Computed values

* HfBi2CdO6 (R3): TPSSh calculated min. direct gap 3.978 eV
* HgZn4MgO6 (C2): MACE-MPA-0 (machine-learned potential) (remark: doubtful: the cell and its end members may not have kept one structure) formation energy referenced to the C2/m phases of Mg5HgO6 and Zn5HgO6 2.844 meV/atom
* Mg5AgLa (P4/mmm): HSE06 K0 38 GPa
* NiAs-type magnesium selenide: HSE06+BSE n(589 nm) with excitonic effects 2.769; vs measured: MgSe (phase not stated): refractive index 2.42 (at 589 nm)